c-BN / PET-OMAD-S (machine-learned potential) / longitudinal speed of sound in a polycrystal: 15.20 km/s / transverse speed of sound in a polycrystal: 9.782 km/s / elastic Debye temperature: 1774 K; vs lab value: longitudinal speed of sound = 16420 m/s (zincblende, orientational average, from measured elastic moduli), transverse speed of sound = 10780 m/s (zinc blende, average calculated from measured elastic moduli), Debye temperature = 1700 K (zincblende, derived from infrared spectrum, infrared spectroscopy)
Cs4BeAs2 (R-3m, No. 166) / MACE-MPA-0 (machine-learned potential) / elastic constant C11: 17.93 GPa / elastic constant C12: 10.95 GPa / elastic constant C13: 6.66 GPa / elastic constant C33: 30.73 GPa / elastic constant C44: 1.02 GPa